DFT results

DFT-r2SCAN predicts that Li2EuGeO4 [I-42m] has an electron mass (in the ab plane) of 0.62 m_e and an electron mass (along c) of 0.63 m_e.

DFT-r2SCAN gives SrThV2O8 [I-4m2] a mean Bader charge (Sr) of 1.66 e, a mean Bader charge (Th) of 2.88 e, a mean Bader charge (V) of 2.26 e and a mean Bader charge (O) of -1.13 e.

r2SCAN+U predicts that Na4LiFeF8 [Cmmm] has a magnetisation of 0.31 T.

DFT-r2SCAN gives ScMg4Zn5 [P4/mmm] a wavelength (dip in reflectance) of 420 nm and a reflectance (dip in reflectance) of 69 %.

DFT-r2SCAN predicts that Y5Zn4Ga [P4/mmm] has an energy of formation of -0.4 eV per atom.

DFT-r2SCAN gives AgCuSe4 [P2/c] an absorption of a small sphere in water (400 to 700 nm) of 15 μm²/μm³ and an absorption of a small sphere in water (700 to 1350 nm) of 8.0 μm²/μm³.

DFT-r2SCAN gives YMg2Au2Ga2 [R-3m] a field gradient Vzz (Y) of 0.52 ×10²¹ V/m², a field gradient's asymmetry (Y) of 0.00, a field gradient Vzz (Mg) of -0.43 ×10²¹ V/m², a field gradient's asymmetry (Mg) of 0.00, a quadrupole coupling size (Mg) of 2.07 MHz and a highest NQR line (Mg) of 0.620 MHz.

DFT-r2SCAN gives NiRh2B2 [C2/c] an elastic constant (C11) of 392 GPa, an elastic constant (C12) of 189 GPa, an elastic constant (C13) of 200 GPa, an elastic constant (C22) of 229 GPa, an elastic constant (C23) of 278 GPa and an elastic constant (C33) of 418 GPa.

r2SCAN+rVV10 predicts that CaGa2Cl8 [C2/c] has an energy of formation of -1.8 eV per atom.

DFT-r2SCAN gives CaPt2In5 [Immm] a mean Bader basin volume (Ca) of 16.1 Å³, a mean Bader basin volume (Pt) of 27.9 Å³ and a mean Bader basin volume (In) of 22.2 Å³.

DFT-r2SCAN predicts that ScZr2TiN4 [P2/m] has a plasma frequency of 6.21 eV, a rms Fermi velocity of 7.10 ×10⁵ m/s, a resistivity times mean free path of 9.62 ×10⁻¹⁶ Ω m², a lowest plasma frequency of 5.92 eV, a highest plasma frequency of 6.43 eV and a resistivity times mean free path along best axis of 9.11 ×10⁻¹⁶ Ω m².

DFT-r2SCAN predicts that ζ-V4C3 has a unscreened plasma energy of free electrons of 2.72 eV, a least unscreened plasma energy over polarisations of 2.04 eV, a lowest plasmon of 12.84 eV, a plasmonic quality −ε1/ε2 at 633 nm of 0.05, a sunlight absorbed by an opaque piece of 39 % and a daylight through a 10 nm film of 19 %.